substitutional Ru on W sites at the WSi2(110)/TiN(111) interface (tetragonal WSi2, N-terminated TiN), substituting for W 0.2 Å from the interface plane, towards the TiN, one solute atom per 0.71 nm², matched at 4:9 surface cells, rotated by 0.2°, TiN strained by 1.2% and 0.4% by r2SCAN (remark: not checked against measurements; an idealized interface, with no sites tried inside the TiN) => bulk-to-segregation-site energy difference for the solute, substitutional in bulk WSi2 as reference (negative = exothermic segregation) -0.33 eV
W_Si at the (103)[010] symmetric tilt grain boundary in C11b WSi2, antisite areal density 1/1.00 nm⁻² by PBEsol (remark: not checked against measurements) => impurity segregation energy at the most favourable site with respect to a substitutional lattice site in bulk WSi2 (negative = exothermic) -1.77 eV
substitutional Cl on Si sites at the WSi2(110)/TaN(0001) interface (tetragonal WSi2, Ta-terminated WC-type TaN), substituting on the most compressed Si site, one solute atom per 0.71 nm², matched at 4:9 surface cells, rotated by 0.2°, TaN strained by 3.1% and 2.3% by r2SCAN (remark: not checked against measurements; an idealized interface, with no sites tried inside the TaN) => bulk-to-segregation-site energy difference for the solute, substitutional in bulk WSi2 as reference (negative = exothermic segregation) -0.01 eV